Computed values

antipolar Pbca phase of ZrO2 with Y and Nb substituted on 6.25% and 6.25% of the cation sites, respectively, epitaxial constraint: polar phase (001), biaxial strain +2%, orientation of lowest energy for this phase, 1 SQS, Zr28Y2Nb2O64
functional: GGA-PBEsol
remark: not checked against measurements
energy relative to the polar orthorhombic Pca2_1 film: -14.1 meV per formula unit

an O vacancy with added H near the interface of amorphous Al2O3 on amorphous SiO2, 1.7 Å into the amorphous SiO2 from interface 1
functional: HISS
remark: one site in one model; the passivant doesn't stay bonded at the defect; not checked against measurements
H binding energy with EF at the valence band edge of a-Al2O3 (free-atom reference, positive = bound): 5.42 eV

fluorinated rutile SnO2(110) (9.3 F/nm²), reaction Sn* + 4 F* + 4 HI(g) → Sn vacancy + SnI4(g) + 4 HF(g) at a top Sn atom (originally bonded to 5 O and 1 F), A = 1.29 nm² per surface cell
functional: RPBE//r2SCAN+rVV10
remark: r2SCAN+rVV10 missed its lab check on which materials etch; sensitive to the slab's thickness
ΔE_overall per atom removed: 0.24 eV

polar orthorhombic (Pca21) HfO2 with Y on 6.25% of the cation sites, Gd on 6.25% of the cation sites and compensating vacancies on 3.12% of the O sites, stress-free, one quasi-random Hf28Y2Gd2O62 cell, uniform polarization reversal through the tetragonal structure
functional: r²SCAN
remark: the same calculation in r2SCAN+rVV10 missed its lab check; real films switch at far lower fields
Ec (intrinsic, max. path slope, forward): 10.2 MV/cm
theoretical intrinsic coercivity from the steepest slope of the polarization-reversal path, backward: 3.3 MV/cm

hydroxylated monoclinic HfO2(-111) with terminal and bridging OH densities of 2.3 and 2.3 nm⁻² respectively, band of the skeletal bend at Mo bonded to five F and two O (mixed with the skeletal bend at Hf bonded to F and six O; the lower in wavenumber of 2 such; one mode per cell) at the reacting site after the step O-H* + MoF6 → O-MoF5* + HF, A_cell = 1.3 nm²
functional: GGA-PBEsol
remark: not checked against measurements; other bonds also changed, which the equation doesn't show; the product may have lower forms; less sure, as it couples to atoms that were held
infrared intensity per cell for polarization perpendicular to the surface: 1.5 km/mol

F/Ge(111) at a coverage of one F on every top-layer Ge atom, etch step (*Ge)GeF3 + H2O(g) → *GeH + GeF3(OH)(g) (H2O breaking the last Ge-Ge back bond; once the site has reacted with 2 F2), 1.25 nm² slab model
functional: r2SCAN+rVV10
remark: an adsorbed atom starts beneath the surface; other bonds change too
change in zero-point energy from the adsorbed reactant to the transition state: -0.18 eV
ZPE correction to the transition-state energy relative to the separated reactants: -0.05 eV

NaCl (Fm-3m), in tension along [111], other stresses relaxed
functional: GGA-PBEsol
remark: past the first instability in r2SCAN
true stress in tension at 22.5% strain: 7.67 GPa
true stress in tension at 25% strain: 8.43 GPa
true stress in tension at 27.5% strain: 9.13 GPa
true stress in tension at 30% strain: 9.75 GPa
true stress in tension at 32.5% strain: 10.3 GPa
true stress in tension at 35% strain: 10.8 GPa

Co(CH2CHCH2)(CO)3(a) → Co(CH2CHCH2)(CO)2(a) + CO(a) on the cobalt (0001) surface
functional: harmonic transition-state theory on optB88-vdW//rev-vdW-DF2
remark: the same calculation in rev-vdW-DF2 missed its lab check on barriers; it probably has a faster way to split; the saddle is mainly another motion than the bond's breaking
log10 of the site-normalized backward rate constant in s⁻¹ at unit coverages, 300 °C: 6.3
log10 of the probability of reaction per surface impingement from the gas at 300 °C: 0.0

wurtzite GaN (P63mc), As on N's site next to Mn on Ga's site, charge +1, spin 3/2, about Cs symmetry, nucleus: Mn with 3 N at 1.89 to 1.90 Å and 1 As at 2.28 Å, part of the defect and with the most spin
functional: HSE
net spin within the atom's Voronoi cell: 3.240 electrons
s-orbital spin population in the atom's PAW sphere: 0.027 electrons
integrated p spin density inside the atomic PAW sphere: 0.028 electrons
d-orbital spin population in the atom's PAW sphere: 3.127 electrons

β-Ga2O3 (C2/m), Mn on Ga's site, octahedral Ga site, neutral, 4 unpaired electrons, 1e20 defects/cm³
functional: HSE06 (partly with r2SCAN force constants) + T-matrix and Boltzmann transport
remark: the same calculation in r2SCAN missed its lab check; leaves out scattering by the defect's spin or reorientation; the longest shear waves are probably too slow
mode-averaged phonon scattering rate at 1 THz due solely to defect-induced mass disorder: 0.0035 ns⁻¹

α-cristobalite SiO2(101) with a single-silanol density of 4.9 nm⁻², reaction O-Al(iBu)2* + NH3 → O-Al(iBu)(NH2)* + isobutane (co-reactant's ligand exchange; following O-H* + Al(iBu)3 → O-Al(iBu)2* + isobutane; the grafted Al is bonded to one O and one OH of the surface), lateral cell size 1.63 nm²
functional: HSE06-D3(BJ)//r2SCAN+rVV10
E_LUMO − E_vac of the slab after reaction, with any gaseous byproduct removed: -1.19 eV

amorphous In-Ga-Zn oxide (In:Ga:Zn = 1:1:4), O atom (bonded to 2 In and 2 Zn; 2.39 Å from the defect) at an O vacancy with one H 4.2 Å away (charge -1; as H on metal; the missing O was bonded to 1 In and 3 Zn; the metals nearest to the vacant site are Ga at 1.5 Å, In at 1.8 Å, Zn at 2.5 Å, Zn at 2.6 Å and Zn at 3.3 Å)
functional: r²SCAN
remark: not checked against measurements; a learned potential made the glass; metals trap two of the electrons, and in HSE06 such forms are almost never as stable as charge +1; without the cell's charged background, about 0.2 eV higher per unit of positive charge; with the core hole its sign may differ
initial-state chemical shift of the O 1s binding energy from its mean in the defect-free film: -0.53 eV
initial-state O 1s core-level binding energy shift relative to the same atom in the defect-free structure: -0.31 eV

SiH3CH3(ads) → CH3(ads) + SiH3(ads) on NbSi2(10-12) (Si termination, Br precoverage 6.5 nm⁻²), lateral cell area: 1.53 nm²
functional: RPBE//rev-vdW-DF2
remark: the surface itself rearranges; the layer rearranges into a higher form than its reference, and a lower one may exist
reverse barrier height, Eb,rev, from products at infinite separation on the surface: 1.39 eV
transition-state energy referenced to the vapour-phase reactant: 2.60 eV

the aqueous equilibrium [Ti(H2O)6]³⁺ + H3SiO4⁻ ⇌ [Ti(H3SiO4)(H2O)5]²⁺ + H2O, ligand, in any protonation state: silicate
functional: ωB97M-V/SMD//B3LYP-D4 with 12 explicit outer waters
remark: this method missed its lab check; the method's mean absolute error on like measurements is 2.5 log units
decadic logarithm of the complexation constant at 25 °C: 10.0
standard molar Gibbs energy of reaction at 25 °C: -56.9 kJ mol⁻¹

MgO (Fm-3m), Fe on Mg's site, charge +2, spin 2, about D4h symmetry, nucleus: Mg with 6 O at 2.06 to 2.14 Å, 3.01 Å from the atom with the most spin, mean of 4 alike
functional: HSE
remark: the isotropic part lacks core polarization
A_iso(²⁵Mg): -0.36 MHz
anisotropic ²⁵Mg hyperfine coupling constant b (A∥ = a + 2b): -0.19 MHz

tantalum-doped anatase TiO2 (I41/amd), 3.12% Ti-site substitution, 9.1×10²⁰ cm⁻³, without spin-orbit coupling, periodic arrangement of neutral dopant atoms, undoped bulk r2SCAN cell dimensions
functional: LAK on r2SCAN geometries
remark: the same calculation in HSE06 missed its lab check
optical effective mass for E ∥ c (pure host, rigid bands, equal electron count): 6.08 m0
m*_opt ⊥ c (undoped host, rigid bands, same n): 0.635 m0